We ran r²SCAN+rVV10 on a bilayer of H-WSeTe (Te-W-Se from the bottom) on H-WSeTe (Se-W-Te from the bottom) sliding from AbA BaB to AbA CbC stacking (bottom-up stacking notation, uppercase anions) (remark: not checked against measurements) and found that its ideal interlayer shear strength for sliding from AbA BaB stacking is 760 MPa.